GdIr3B2 (P6/mmm, hexagonal); r²SCAN (remark: the magnetic order is undecided); largest atomic moment 7.18 μB; magnetisation 0.00 T; size of the spin polarisation at Fermi level 0.00 %; lead of parallel spins over the best other order -3 meV per magnetic atom
double perovskite Ba2InSbO6; r²SCAN; energy of a vacancy of O in a face 1.58 eV